Calculated properties

According to DFT (r2SCAN), the (105) surface of VW4 in I4/mmm has an E_vac − EF of 4.8 eV. At the r²SCAN+rVV10 level, the (0001) surface of AlB2-type MgB2 in P6/mmm shows an E_vac − EF of 3.7 eV. According to DFT (r2SCAN), the (100) surface of ReFeP (rhenium iron phosphide) in Pnma (non-spin-polarized) has an E_vac − EF of 4.8 eV. At the DFT (r2SCAN) level, the (101) surface of ScNiSi (scandium nickel silicide) in Pnma (non-spin-polarized) shows an E_vac − EF of 3.3 eV. According to DFT (r2SCAN), the (031) surface of Eu3GaO (europium gallium oxide) in Imma has an E_vac − EF of 2.9 eV. According to DFT (r2SCAN), the (110) AcNi2B2C surface in I4/mmm (non-spin-polarized) has an E_vac − EF of 3.2 eV. At the DFT (r2SCAN) level, the (112) LaNi2B2C surface in I4/mmm (non-spin-polarized) shows an E_vac − EF of 3.4 eV. According to DFT (r2SCAN), the (221) surface of Zr2NbGe2 (zirconium niobium germanide) in P4/mbm has an E_vac − EF of 4.0 eV. According to DFT-PBEsol, the (100) surface of Pd-Pt-Hg compound PdPt3Hg4 in P4/mmm has an E_vac − EF of 4.6 eV. According to DFT (r2SCAN), the (0001) surface of InTa2WSe6 (indium tantalum tungsten selenide) in P-6 has an E_vac − EF of 4.4 eV. According to DFT (r2SCAN), the (101) surface of Hf5NbC5 (hafnium niobium carbide) in C2/m has an E_vac − EF of 3.5 eV. According to DFT (r2SCAN), the (11-26) surface of Ba4ScHfTa2O12 in R-3m has an E_vac − EF of 2.0 eV.